Calculated properties

| formula | symmetry | system | functional | remark | result |
|---|---|---|---|---|---|
| tantalum(III) nitride | Fm-3m | mode I cleavage on (100), cleavage across an interplanar gap of 2.20 Å, exposing Ta and N atoms on each side | r2SCAN+rVV10 on r2SCAN geometries | not checked against measurements; in r2SCAN the structure is unstable, or nearly so, even before it's strained; r2SCAN probably overstates the clean faces' magnetism | rigid work of separation (both faces together, unrelaxed) 4.45 J/m²; peak traction (in rigid separation, estimated at r2SCAN's peak opening) 38.9 GPa |
| an O vacancy holding two H in amorphous In-Ga oxide (In:Ga = 1:5) | - | Fermi level at the conduction band minimum, against ½O2 and ½H2 | r²SCAN | a learned potential made the glass; not checked against measurements | standard deviation over sites of the formation energy (charge +2) 0.54 eV; standard deviation over sites of the formation energy (charge 0) 0.21 eV |